Calculated properties

hafnium niobium nitride (Hf₄NbN₅) in I4/m, (310) slab by PBEsol -> WF 2.48 eV
In2SbSe in P4/mmm, (210) surface by r2SCAN+rVV10 -> WF 4.43 eV
Cs-Bi compound Cs₅Bi₄ in C2/m, (100) slab by r2SCAN+rVV10 -> WF 1.94 eV
TiRh2Sn2 in Pmmn, (101) surface by r²SCAN -> WF 3.83 eV